Simulation summary

Task: estimate the PBE+D3(BJ) result for Nb₄S₃Se₅ in P3m1 (-3% (0001) biaxial strain).
Answer: lattice strain perpendicular to the (0001) planes 1.129 %

Task: estimate the rev-vdW-DF2 result for 1T-TaSe₂ (-1% (0001) biaxial strain).
Answer: lattice strain perpendicular to the (0001) planes 0.597 %

Task: estimate the PBE+D3(BJ) result for MoSSe in P63mc (+0.75% biaxial strain in the (0001) plane).
Answer: lattice strain perpendicular to the (0001) planes -0.275 %

Q: What does GGA-PBE give for Mn₃Fe₃Sn₂ in P6̄m2 (+1.5% (0001) biaxial strain)?
A: The lattice strain perpendicular to the (0001) planes is -1.022 %.

Q: What does GGA-PBE give for NiMoAl₁₀ in P312 (-1.5% (0001) biaxial strain)?
A: The lattice strain perpendicular to the (0001) planes is 1.525 %.

Task: estimate the PBE+D3(BJ) result for WSSe in P3̄m1 (-1.5% (0001) biaxial strain).
Answer: lattice strain perpendicular to the (0001) planes 0.537 %

Q: What does GGA-PBE give for Cd2SSe in P3m1 (-2.4% biaxial strain in the (0001) plane)?
A: The lattice strain perpendicular to the (0001) planes is 2.051 %.

Task: estimate the GGA-PBEsol result for Fe₃PtNi₄ in R3̄m (+1.5% (0001) biaxial strain).
Answer: lattice strain perpendicular to the (0001) planes -0.836 %

Q: What does PBE+D3(BJ) give for HfSnS₂Se₂ in P3m1 (-4.5% (0001) biaxial strain)?
A: The lattice strain perpendicular to the (0001) planes is 2.157 %.

Q: What does PBE+D3(BJ) give for BiTaSe4 in P-6m2 (-1.5% biaxial strain in the (0001) plane)?
A: The lattice strain perpendicular to the (0001) planes is 0.877 %.

Task: estimate the GGA-PBEsol result for CuAlC₂O₆ in R3̄ (+1.5% (0001) biaxial strain).
Answer: lattice strain perpendicular to the (0001) planes -1.352 %

Q: What does GGA-PBE give for GeSi₄C₄Sn in R3m (-0.8% (0001) biaxial strain)?
A: The lattice strain perpendicular to the (0001) planes is 0.341 %.

Q: What does PBE+D3(BJ) give for NbReS₂Se₂ in R3m (+2% (0001) biaxial strain)?
A: The lattice strain perpendicular to the (0001) planes is -0.381 %.

Q: What does GGA-PBEsol give for Ge3Si3N8 in P-6 (-2% biaxial strain in the (0001) plane)?
A: The lattice strain perpendicular to the (0001) planes is 0.936 %.

Q: What does GGA-PBEsol give for Hf₂Ta₃C₅ in R3̄m (+1% (0001) biaxial strain)?
A: The lattice strain perpendicular to the (0001) planes is -0.621 %.

Task: estimate the r2SCAN meta-GGA result for InGaPAs in R3m (+2.4% (0001) biaxial strain).
Answer: lattice strain perpendicular to the (0001) planes -1.212 %

Task: estimate the GGA-PBE result for Eu₂SeTe in R3̄m (-0.8% (0001) biaxial strain).
Answer: lattice strain perpendicular to the (0001) planes 0.634 %

Q: What does r2SCAN meta-GGA give for CSi₅ in P6̄m2 (+0.5% (0001) biaxial strain)?
A: The lattice strain perpendicular to the (0001) planes is -0.151 %.

Task: estimate the GGA-PBEsol result for wurtzite GaN in P63mc (+1% biaxial strain in the (0001) plane).
Answer: lattice strain perpendicular to the (0001) planes -0.475 %

Q: What does GGA-PBEsol give for BiMn₂SbO₆ in R3 (+2.25% (0001) biaxial strain)?
A: The lattice strain perpendicular to the (0001) planes is -1.750 %.

Task: estimate the GGA-PBE result for Al2Cu in P-3m1 (+2.4% biaxial strain in the (0001) plane).
Answer: lattice strain perpendicular to the (0001) planes -1.319 %

Task: estimate the GGA-PBE result for IrCu₂ in P3̄m1 (-3% (0001) biaxial strain).
Answer: lattice strain perpendicular to the (0001) planes 2.294 %

Q: What does PBE+D3(BJ) give for WMoSe₄ in P6̄m2 (+1% (0001) biaxial strain)?
A: The lattice strain perpendicular to the (0001) planes is -0.389 %.

Task: estimate the GGA-PBE result for GaInO₃ in R3c (-1.5% (0001) biaxial strain).
Answer: lattice strain perpendicular to the (0001) planes 1.252 %